{"compound": "MoBr3 (molybdenum tribromide)", "space_group": "Pmmn", "system": "neutral interstitial copper (Cu_i), 32-atom cell", "method": "rVV10", "largest shift of a host atom [Å]": 0.235}
{"compound": "MgHgZnS3", "space_group": "P3m1", "system": "neutral zinc self-interstitial (Zn_i), 48-atom cell", "method": "r2SCAN", "largest shift of a host atom [Å]": 2.253}
{"compound": "AsS (arsenic monosulfide)", "space_group": "P212121", "system": "neutral arsenic self-interstitial (As_i), 32-atom cell", "method": "rVV10", "largest shift of a host atom [Å]": 1.222}
{"compound": "BaSn2O3", "space_group": "Pca21", "system": "neutral missing oxygen atom (v_O) (site 3 of 3), 24-atom cell", "method": "PBEsol", "largest shift of a host atom [Å]": 0.231}
{"compound": "NiMoF6", "space_group": "R-3", "system": "neutral interstitial hydrogen (H_i), 32-atom cell", "method": "r2SCAN", "largest shift of a host atom [Å]": 0.316}
{"compound": "Y2Sc4Ge3O2", "space_group": "I4/mmm", "system": "neutral missing yttrium atom (v_Y), 33-atom cell", "method": "r2SCAN", "largest shift of a host atom [Å]": 0.138}
{"compound": "Pt3Ag", "space_group": "P-6m2", "system": "neutral interstitial nitrogen (N_i), 36-atom cell", "method": "r2SCAN", "largest shift of a host atom [Å]": 0.107}
{"compound": "Cs4Au2AsBi", "space_group": "Amm2", "system": "neutral interstitial lithium (Li_i), 32-atom cell", "method": "r2SCAN", "largest shift of a host atom [Å]": 0.935}
{"compound": "In3Al3P4Sb2", "space_group": "P1", "system": "neutral antimony self-interstitial (Sb_i), 48-atom cell", "method": "r2SCAN", "largest shift of a host atom [Å]": 1.101}
{"compound": "InCrO3", "space_group": "R-3", "system": "neutral H interstitial, 40-atom cell", "method": "r2SCAN", "largest shift of a host atom [Å]": 0.490}
{"compound": "Ti5CrC2N4", "space_group": "P1", "system": "neutral interstitial hydrogen (H_i), 24-atom cell", "method": "r2SCAN", "largest shift of a host atom [Å]": 0.128}
{"compound": "Ga7AlN5P3", "space_group": "Pm", "system": "neutral nitrogen self-interstitial (N_i), 32-atom cell", "method": "r2SCAN", "largest shift of a host atom [Å]": 0.660}
{"compound": "Ga5N2As3", "space_group": "C2", "system": "neutral Ga interstitial, 30-atom cell", "method": "r2SCAN", "largest shift of a host atom [Å]": 1.043}
{"compound": "B5PAs2Sb2", "space_group": "Imm2", "system": "neutral interstitial oxygen (O_i), 50-atom cell", "method": "r2SCAN", "largest shift of a host atom [Å]": 0.431}
{"compound": "TaW3S3Se5", "space_group": "Cm", "system": "neutral Ta interstitial, 24-atom cell", "method": "r²SCAN+rVV10", "remark": "doubtful: the cells may differ in a second way, such as a distortion that only some of them made, so their differences needn't come from the stated change", "largest shift of a host atom [Å]": 0.884}
{"compound": "Sc6Au5Ga", "space_group": "C2/m", "system": "neutral interstitial nitrogen (N_i), 36-atom cell", "method": "r2SCAN", "largest shift of a host atom [Å]": 0.676}
{"compound": "La5Ag2In", "space_group": "I4/mcm", "system": "neutral lanthanum self-interstitial (La_i), 32-atom cell", "method": "r2SCAN", "remark": "doubtful: the result may have an error that comes from the set-up or the analysis", "largest shift of a host atom [Å]": 3.833}
{"compound": "CaGe2P2", "space_group": "R-3m", "system": "neutral interstitial argon (Ar_i), 35-atom cell", "method": "r²SCAN+rVV10", "largest shift of a host atom [Å]": 1.272}
{"compound": "La3SnO2", "space_group": "I4/mmm", "system": "neutral lanthanum self-interstitial (La_i), 30-atom cell", "method": "r2SCAN", "largest shift of a host atom [Å]": 1.332}
{"compound": "Hf5NiSb3", "space_group": "P63/mcm", "system": "neutral N interstitial, 36-atom cell", "method": "r2SCAN", "largest shift of a host atom [Å]": 0.387}
{"compound": "AuSnSb", "space_group": "P3m1", "system": "neutral antimony self-interstitial (Sb_i), 27-atom cell", "method": "r2SCAN", "largest shift of a host atom [Å]": 2.170}
{"compound": "KSe (dipotassium diselenide)", "space_group": "P-62m", "system": "neutral potassium self-interstitial (K_i), 36-atom cell", "method": "r2SCAN", "largest shift of a host atom [Å]": 0.360}
{"compound": "LaInF6", "space_group": "Fm-3m", "system": "neutral H interstitial, 32-atom cell", "method": "r2SCAN", "largest shift of a host atom [Å]": 0.004}
{"compound": "Rh2NiInC", "space_group": "P4/mmm", "system": "neutral missing nickel atom (v_Ni), 30-atom cell", "method": "r2SCAN", "remark": "doubtful: the cell, or its vacuum, may be too small for this result", "largest shift of a host atom [Å]": 0.199}